First-principles data

Compound, Space group, System, Method, Remark, Result
W3Se4Te2, P-3m1, -, rVV10, without LO-TO splitting, top zone-centre optical mode 249 cm-1
HgMgZnS2Se, Pm, -, vdW-DF3-opt1, -, volume 23.5 Å^3/atom
Ba3In2WO9, P-3m1, -, DFT-PBEsol, without LO-TO splitting, top zone-centre optical mode 820 cm-1
MnFe5, F-43m, at 5 GPa, r2SCAN+rVV10, -, magnetic moment per atom 2.55 μ_B/atom
La2Hf2O7, C2/m, -, DFT-r2SCAN, -, volume 18.1 Å^3/atom
Ca4N2BrI, R-3m, -, optB88-vdW, -, CBM effective mass 0.58 mₑ
MnIr2, Cmmm, -, DFT-PBEsol, doubtful: two programs disagree under PBEsol, magnetic moment per atom 0.62 μ_B/atom
Rb2ZrF4Cl2, C2/m, -, DFT-HSE06, without LO-TO splitting, top zone-centre optical mode 564 cm-1